Within HISS, Zr3Pb4O10 [I4/mmm, no. 139] (remark: without LO-TO splitting) is found to have a highest optical phonon frequency at Γ of 763 cm-1.

ZrCo4Sn [F-43m] was studied in DFT-r2SCAN (remark: without LO-TO splitting), where its highest optical phonon frequency at Γ equals 302 cm-1.

Within DFT-HSE06, MgCd3Zn2Se6 [P3m1] (+1.6% biaxial strain in the (11-20) plane) (remark: without LO-TO splitting) is found to have a highest optical phonon frequency at Γ of 301 cm-1.

Within DFT-HSE06, Zr3MgP [Pm-3m, no. 221] (remark: without LO-TO splitting) is found to have a highest optical phonon frequency at Γ of 516 cm-1.

Within DFT-PBEsol, Bi4Pb2ZnHg [I-4, no. 82] (at the lattice parameters of HgZnSn2Bi4) (remark: without LO-TO splitting) is found to have a highest optical phonon frequency at Γ of 172 cm-1.

Within DFT-PBEsol, Y2Ir2Cu [Immm] (-3% uniaxial strain along [010]) (remark: without LO-TO splitting) is found to have a highest optical phonon frequency at Γ of 224 cm-1.

CuSc2La [P4mm, no. 99] was studied in DFT-HSE06 (remark: without LO-TO splitting), where its highest optical phonon frequency at Γ equals 197 cm-1.

BaAlCu2 [R3m] was studied in DFT-HSE06 (remark: without LO-TO splitting), where its highest optical phonon frequency at Γ equals 264 cm-1.

HfInPd2 [P4/mmm, no. 123] (at the lattice parameters of Pd2InAl) was studied in MACE-MPA-0 (machine-learned potential) (remark: without LO-TO splitting), where its highest optical phonon frequency at Γ equals 184 cm-1.

Within MACE-MPA-0 (machine-learned potential), TiNa2TeO6 [R-3, no. 148] (remark: without LO-TO splitting) is found to have a highest optical phonon frequency at Γ of 785 cm-1.

Bi4Pb2ZnCd [I-4, no. 82] was studied in DFT-r2SCAN (remark: without LO-TO splitting), where its highest optical phonon frequency at Γ equals 159 cm-1.

Within MACE-MPA-0 (machine-learned potential), NiRh2CoLa2 [C2/m, no. 12] (remark: without LO-TO splitting) is found to have a highest optical phonon frequency at Γ of 208 cm-1.